Simulation summary

Formula  Symmetry  Case  Functional  Result
TiHf₃Se₄Te₄  #156  Ta dopant on a Hf site (next to 3 Se and 3 Te), substituted fraction x = 1/9  rev-vdW-DF2  density of states within about 0.4 eV of the Fermi level 0.390 states/eV per atom
Au5Cu4Ge  P4/mmm  (110) surface, 8.8 Å film  PET-OMat-S (machine-learned potential)  surface energy 0.86 J/m²